DFT results

With ωB97X-D3(BJ), we obtain for gaseous Mo(C4H6)(CO)3⁺ (doublet, cation of: (butadiene)tricarbonylmolybdenum) a minimum Hirshfeld spin population on a single CO ligand of 0.04 and a highest Hirshfeld spin population among the CO ligands of 0.16.